Calculated properties

At the MACE-MPA-0 (machine-learned potential) level, the neutral point defect V(N) (next to 1 Ga and 5 Sc) in Sc₃InGaN₅ (space group Cm, #8) (30-site supercell, all Δμ = 0 relative to the elemental phases) shows a formation energy of 3.0 eV.
At the PET-OMat-S (machine-learned potential) level, the neutral point defect V(Se) (site 3 of 4) in TiSn₃S₄Se₄ (space group P3m1, #156) (36-site supercell, all Δμ = 0 relative to the elemental phases) (remark: doubtful: it includes the strain energy of another functional's geometry) shows a formation energy of 0.9 eV.
At the MACE-MPA-0+D3(BJ) (machine-learned potential) level, a neutral Sn vacancy in Ba2TiSnO6 (space group Fm-3m) (40-atom cell, from the pure elements) shows a formation energy of 9.7 eV.
According to PET-MAD-S 1.6 (machine-learned potential), a neutral Al-on-Cu antisite (site 2 of 2) in Cu2InAlSe4 (space group I-4) (32-atom cell, from the pure elements) has a formation energy of 0.7 eV.